Simulation summary

Formula  Symmetry  Case  Theory  Remark  Static dielectric constant ε0  experimental value
MgIn2S4  P-42m  -  r2SCAN+D3(BJ)  -  8.3  -
SiGe  P21  -2% uniaxial strain along [100]  r2SCAN  -  21.6  -
Sb2SiO5  Cmc21  -  r2SCAN  doubtful: it relaxed to a cell whose proportions differ from the given one's by over 8%  22.3  -
B-Ta2O5  C2/c  -0.5% biaxial strain in the (001) plane  r2SCAN  -  31.0  unstrained Ta2O5 (amorphous): static permittivity 23
Ga2Al2B3P7  I-4m2  -  PBEsol  doubtful  11.7  -
Li2AgSbS4  I-42m  on the lattice of Li2AgAsS4  r2SCAN  -  7.8  -
Ba3SrBi2In2S10  Cm  -  PBEsol  -  23.2  -
RbCdIrBr4Cl2  C2  -  r2SCAN  -  5.7  -
Ba2SrPbTeS3  Pm  -  PBEsol  -  19.1  -
Al4CO4  Cmc21  +1% uniaxial strain along [010]  r2SCAN  -  5.9  -
Be4Se3O  P-43m  uniaxially strained by -2% along [110]  r2SCAN  -  9.6  -
Li3TaS3Te  R3m  -  r2SCAN  -  4.2  -
ordered Zn0.75Cd0.25S  P-43m  -  r2SCAN  -  8.8  -
ScBr3  Pm-3m  -  r2SCAN+D3(BJ)  -  28.8  -
ordered Ga0.4Al0.6As0.6Sb0.4  Imm2  -  PBEsol  doubtful  14.5  -
LuLiSSe  R-3m  -  PBEsol  -  14.9  -
ZnAlGaSe3Te  P1  -  r2SCAN  -  9.5  -
ilmenite-type ZnTiO3  R-3  ε_biax = -1.2% in the (0001) plane  PBEsol  -  24.4  unstrained ZnTiO3 (R-3): static permittivity 21 (ceramic, microwave frequency)
Rb2SCl6  Fm-3m  -  r2SCAN+D4  -  7.8  -
AgCu2PS4  Pmn21  +1.6% biaxial strain in the (001) plane, other dimensions held  r2SCAN  -  10.0  -
ordered BeCdS1.5Te0.5  R3m  -  PBEsol  doubtful  9.8  -
Cs2Na3LiF6  C2  -  r2SCAN  -  8.8  -
In2Al3As3P2  Imm2  at 6 GPa  PBEsol  doubtful  11.9  -
ordered Mg0.5Cd0.25Zn0.25Se  P-42m  -  PBEsol  -  8.8  -
KBiO2  C2/c  -  r2SCAN  -  12.4  -
MgGeP2  I-42d  -  PBEsol  doubtful  12.1  -
Ba2GeO4  I4/mmm  -  PBEsol  -  27.0  -
Ba3Sn2O7  Cmmm  (001)-plane biaxial strain: +2%, cell clamped out of plane  PBEsol  -  31.5  -
CsKBrI  R3m  -  PBEsol  -  5.7  -
SrGaAlSe4  P4/nbm  -  r2SCAN  -  9.5  -
Cs2NaIrCl6  Fm-3m  -0.8% uniaxial strain along [110]  r2SCAN  -  6.2  -
ZnCd2C3N6  C2/m  ε_biax = +2% in the (010) plane  PBEsol  -  18.6  -